| Formula | Symmetry | System | Method | Remark | Surface energy γ [J/m2] |
|---|---|---|---|---|---|
| spinel Ga<sub>2</sub>MgO<sub>4</sub> | Fd-3m, no. 227 | (311) surface | r²SCAN | may be polar | 1.7 |
| Zn<sub>3</sub>Ba<sub>5</sub>O | P4/mmm, no. 123 | (001) surface | r2SCAN+rVV10 | - | 0.3 |
| VAl<sub>3</sub>O<sub>6</sub> | R3, no. 146 | (2-1-13) surface | r²SCAN | may be polar | 1.9 |
| WPd<sub>2</sub>CuTe<sub>4</sub> | P-42m, no. 111 | (100) surface | r2SCAN+rVV10 | - | 0.6 |